DFT results

Compound & Space group & Case & Functional & Remark & Result \\
\hline
CdF$_2$(111) facet & - & top Cd atom (originally bonded to 7 F) carrying 1 CO, cell area 1.50 nm² & r2SCAN+rVV10 & - & Bader charge of the Cd atom 1.50 e; total Bader charge of the ligands 0.07 e; outward displacement of the Cd atom 0.04 Å; length of the Cd atom's shortest bond to the surface 2.29 Å; number of the Cd atom's remaining bonds to the surface 7 \\
hexagonal MoTe$_2$ & - & substitutional cadmium impurity at the molybdenum site & r2SCAN+rVV10 & - & Bader charge of the Cd atom (defect charge +2) 0.45 e \\
ordered Hf$_{0.5}$Zr$_{0.5}$O$_2$ & P2$_1$ & substitutional cadmium impurity at the hafnium site, ordered phase of the alloy & DFT-r2SCAN & this charge state isn't settled & Bader charge of the Cd atom (defect charge +1) 1.40 e \\
Al$_7$BN$_8$ & Cm & substitutional cadmium impurity at the boron site, ordered phase of the alloy & DFT-r2SCAN & - & Bader charge of the Cd atom (defect charge 0) 1.02 e; Bader charge of the Cd atom (defect charge -1) 0.98 e \\